r²SCAN gives L12 CuAu3 (+1% biaxial strain in the (111) plane) an average in-plane stress (tensile positive) of 1.448 GPa. r²SCAN predicts that Ir7Al3 (C2/m) (+2% biaxial strain in the (010) plane) (remark: doubtful: two programs disagree under PBEsol) has an average in-plane stress (tensile positive) of 7.268 GPa. GGA-PBEsol predicts that trigonal Ni2Pd (P-3m1) (+1.5% biaxial strain in the (0001) plane) has an average in-plane stress (tensile positive) of 5.480 GPa. r²SCAN predicts that tetragonal Ir3ZrY2 (P4/mmm) (+2% biaxial strain in the (001) plane, other dimensions held) has an average in-plane stress (tensile positive) of 6.173 GPa. optPBE-vdW predicts that orthorhombic Sn2CoCu4Ag (Pmm2) (+1% biaxial strain in the (010) plane) has an average in-plane stress (tensile positive) of 1.465 GPa. GGA-PBEsol predicts that orthorhombic aluminum tetraoxycarbide (Cmc21) (+2% biaxial strain in the (001) plane, other dimensions held) has an average in-plane stress (tensile positive) of 5.951 GPa. r²SCAN predicts that hexagonal CuTlO2 (P63/mmc) (+3% biaxial strain in the (0001) plane) has an average in-plane stress (tensile positive) of 3.486 GPa. GGA-PBEsol gives 2H-BaNiO3 (P63/mmc) (+2% biaxial strain in the (0001) plane, other dimensions held) an average in-plane stress (tensile positive) of 4.194 GPa.